Within PET-OMAD-S (machine-learned potential), AgCdCl2I in Cm is found to have a highest Gamma-point phonon wavenumber of the calculated cell of 240.7 cm⁻¹.
Within PET-OMat-S (machine-learned potential), the hafnium tantalum molybdenum carbide Hf2TaMoC4 in I4/mmm is found to have a formation energy from the elements of -0.65 eV atom⁻¹.
intermetallic TaVGa in Imma (under biaxial strain of +1% in the (100) plane) was studied in LDA (VWN), where its computed band gap equals 0.00 eV.
Be2F3I in Cm was studied in r2SCAN+D3(BJ) (remark: without LO-TO splitting), where its highest phonon wavenumber at q = 0 (without LO–TO splitting) equals 1037 cm⁻¹.
Within HSE06, intermetallic KNaSn2Bi2 in P4mm is found to have a formation energy from the elements of -0.14 eV atom⁻¹.
the magnesium lead selenide MgPb2Se3 in P-3m1 (under biaxial strain of +2.4% in the (0001) plane) was studied in r2SCAN, where its average electron effective mass equals 0.17 m_0.
the titanium manganese rhodium germanide TiMnRhGe in F-43m was studied in PBEsol, where its ν (Hill average) equals 0.297, its v_L (polycrystal) equals 6.464 km s⁻¹, its isotropic aggregate V_S equals 3.475 km s⁻¹ and its θ_D^el equals 491.4 K.
In4AlSb5 in I-4m2 (+0.75% shear strain between [110] and [001]) was studied in PET-OMat-S+D3(BJ) (machine-learned potential) (remark: without LO-TO splitting), where its highest phonon wavenumber at q = 0 (without LO–TO splitting) equals 303 cm⁻¹.
the zirconium niobium rhenium sulfide ZrNb2ReS8 in P3m1 was studied in v2-sregTM (remark: doubtful), where its magnetic moment per atom equals 0.05 Bohr magnetons per atom.
Within PET-MAD-S 1.6 (machine-learned potential), RhPdZnAl in P4mm (+3% uniaxial strain along [110], other dimensions held) is found to have a softest optical mode frequency at q = 0 (negative if unstable) of 103.9 cm⁻¹.
Within PBEsol, the copper titanium sulfide Cu4TiS4 in I-42m is found to have an atomic volume of 16.7 Å³/atom.
NiPd2In3 in P-3m1 was studied in LDA, where its mean density of states in a window of roughly ±0.2 eV centred on E_F equals 0.381 states/eV per atom.
the niobium titanium vanadium silicide NbTiVSi6 in Fmm2 was studied in r2SCAN, where its atomic volume equals 13.8 Å³/atom.
intermetallic Ta4AgPd5 in Cmmm was studied in PET-OMat-S (machine-learned potential), where its formation energy from the elements equals -0.20 eV atom⁻¹.
Sr2Ni3 in Immm was studied in PBEsol, where its formation energy from the elements equals 0.01 eV atom⁻¹.
Within TM, the strontium hafnium aluminum oxide Sr2HfAlO6 in Fm-3m is found to have a mean density of states in a window of roughly ±0.2 eV centred on E_F of 0.457 states/eV per atom.
Sc2CoIn in P4/mmm (-1.5% biaxial strain in the (100) plane) was studied in r2SCAN (remark: without LO-TO splitting), where its highest phonon wavenumber at q = 0 (without LO–TO splitting) equals 273 cm⁻¹.
intermetallic Nb2PtNi in I4/mmm was studied in PBEsol (remark: without LO-TO splitting), where its highest phonon wavenumber at q = 0 (without LO–TO splitting) equals 273 cm⁻¹.
Within HSE12s, NiCu3 in Pm-3m (remark: without LO-TO splitting) is found to have a highest phonon wavenumber at q = 0 (without LO–TO splitting) of 244 cm⁻¹.
intermetallic Pd2Fe7 in P-31m was studied in PBEsol (remark: doubtful: the cells may be in different spin or electronic states, so their differences needn't come from the stated change), where its softest optical mode frequency at q = 0 (negative if unstable) equals -26.53 cm⁻¹.
Within PET-OMat-S (machine-learned potential), Hf2ZrIn3 in Cmmm is found to have an atomic volume of 21.8 Å³/atom.
Ca2SnO4 in Pbam (+3% biaxial strain in the (001) plane) was studied in HSE06, where its longest Ca bond length in the first coordination shell equals 2.859 angstrom and its (001) out-of-plane strain equals -1.419 %.
Within PET-OMAD-S (machine-learned potential), CN2Ru2Ti in P-3m1 is found to have a softest optical mode frequency at q = 0 (negative if unstable) of -185.5 cm⁻¹.
Within mBEEF, FeRh2In in R-3m (+2% biaxial strain in the (0001) plane, other dimensions held) (remark: not the ground state) is found to have a computed band gap of 0.00 eV.
Within HSE06, AlAs4GaIn4P2 in Cm (under biaxial strain of -0.75% in the (001) plane) is found to have a computed band gap of 1.01 eV.
PtS2SnTe2 in P3m1 (under biaxial strain of -1% in the (0001) plane) was studied in HSE06+D3(BJ), where its mean density of states in a window of roughly ±0.2 eV centred on E_F equals 0.182 states/eV per atom.
Within N12, intermetallic TiZrIn in I4mm is found to have a mean density of states in a window of roughly ±0.2 eV centred on E_F of 0.783 states/eV per atom and an average band velocity magnitude at E_F of 2.929 10⁵ m/s.
Zn2InAl3O8 in R-3m was studied in PET-OMat-S (machine-learned potential), where its softest optical mode frequency at q = 0 (negative if unstable) equals 134.0 cm⁻¹, its lattice thermal conductivity at 300 K, averaged over x, y and z equals 13.31 W m⁻¹ K⁻¹, its phonon thermal conductivity perpendicular to the c-axis at 300 K equals 11.15 W m⁻¹ K⁻¹, its c-axis lattice thermal conductivity at 300 K equals 17.62 W m⁻¹ K⁻¹ and its mean phonon thermal conductivity κ_ph at 300 K, excluding phonon-isotope scattering equals 13.48 W m⁻¹ K⁻¹.
Within PBEsol, L12 Cu3Fe (remark: not the ground state) is found to have a computed band gap of 0.00 eV.
Within HSE06, TiRu4Al3 in P4/mmm is found to have a mean density of states in a window of roughly ±0.2 eV centred on E_F of 0.543 states/eV per atom.
Within PBEsol, the lanthanum gallium aluminum germanide La2GaAl2Ge in P-6m2 (+1% equibiaxial strain in (0001), other strain components zero) is found to have a mean density of states in a window of roughly ±0.2 eV centred on E_F of 0.450 states/eV per atom, a strain energy per atom of 2.970 meV per atom and a direction-averaged in-plane stress σ_ip (positive for tension) of 1.973 GPa.
PdPt2Bi2 in R-3m (+1% biaxial strain in the (0001) plane) was studied in HSE06, where its softest optical mode frequency at q = 0 (negative if unstable) equals 70.99 cm⁻¹.